A top Cd atom (originally bonded to 7 F) carrying 1 CH3COO (the surface has 1 F fewer) on CdF2 (111) (surface area of 1.50 nm² per cell) was studied in r2SCAN+rVV10, where its q_Bader(Cd) equals 1.51 e, its total ligand charge from Bader analysis equals -0.67 e, its distance the Cd atom is displaced outwards equals 0.00 Å, its shortest Cd–surface bond length equals 2.29 Å and its number of bonds still linking the Cd atom to the surface equals 6.
Within r²SCAN, cadmium incorporated on the silicon sublattice (Cd_Si) in N2 O1 Si2 (Cmc2_1) (remark: this charge state isn't settled) is found to have a Q_Bader(Cd), q = +4 of 1.31 e, a Q_Bader(Cd), q = +2 of 1.24 e, a Q_Bader(Cd), q = -2 of 1.16 e and a Q_Bader(Cd), q = -4 of 0.72 e.